First-principles data

| compound | system | theory | remark | integrated IR absorption intensity per cell, polarised along the surface normal [km/mol] |
|---|---|---|---|---|
| otherwise hydrogen-covered silicon (110) face | band of the bend of SiH bonded to Ge and two Si (2 modes per cell) at the reacting site after the step Si2H6(g) → Si2H5* + H* (at two bonded surface atoms (bare Ge and bare Ge)), supercell cross-section 1.3 nm² | rev-vdW-DF2 | not checked against measurements; the product may have lower forms | 2.0 |
| (101)-oriented alpha-cristobalite SiO₂ with 4.9 surface NH₂ sites per nm² | band of the rock of NH2 bonded to Si (one mode per cell) at the reacting site before the step N-H* + SiMe3(NMe2) → N-SiMe3* + HNMe2, supercell cross-section 1.6 nm² | rev-vdW-DF2 | not checked against measurements; one of several forms of this termination | 0.2 |